Calculated properties

With r2SCAN, we obtain for B20 FeGe (P213) a formation energy per atom of 0.11 eV/atom.